DFT results

Crystal, Space group, Functional, Remark, Heat of formation [eV/atom]
AlIn₂PSb₂, Cm, PET-OMat-S (machine-learned potential), -, -0.18
F₆HgSn, R3̄, RPA@r²SCAN, doubtful: it includes the strain energy of another functional's geometry, -2.20
Pb3SiO8, Immm, PBEsol, -, -1.23
Mg3PBr3, Pm, SCAN, -, -1.36
Ag₄GeS₆Ti, P1, PET-OMAD-S (machine-learned potential), -, -0.44
Au₃Ba₂Ga, Pmm2, PBEsol, -, -0.65
Bi₂CaHfO₆, R3, BEEF-vdW, -, -2.35
IrLiTe₂, P3̄m1, RPA@r²SCAN, -, -0.59
BiCaNa, F4̄3m, LDA, -, -0.72
ordered Hf₀.₂Zr₀.₈S₂, C2/m, rVV10, -, -1.70
CuSr, R3̄m, r2SCAN, -, -0.08
Ca₃Cd₂Sb₄, C2/m, PET-OMat-S (machine-learned potential), -, -0.65